Simulation summary

We ran PBEsol on the silver copper gallium sulfide AgCu2GaS4 [Pmn21, #31] (uniaxial strain ∥ [001]: -3%, transverse dimensions constant) and found that its R at 589 nm is 4.060 %, its n at 589 nm is 1.356, its Im(ñ) at 589 nm is 0.321, its n at 193 nm is 2.195 and its Im(ñ) at 193 nm is 1.593.
We ran GW (G₀W₀@HSE06) on 2H-SrNiO3 (at p = 3 GPa) and found that its R at 589 nm is 16.69 %, its n at 589 nm is 2.381, its Im(ñ) at 589 nm is 0.000, its n at 193 nm is 1.236 and its Im(ñ) at 193 nm is 1.508.